Calculated properties

Cu63Ta (space group Fm-3m)
functional: r2SCAN meta-GGA
formation energy: 0.02 eV/atom

Ag8PdGa7O16 (space group C2/m)
functional: r2SCAN meta-GGA
shear modulus: 45 GPa
Young's modulus: 123 GPa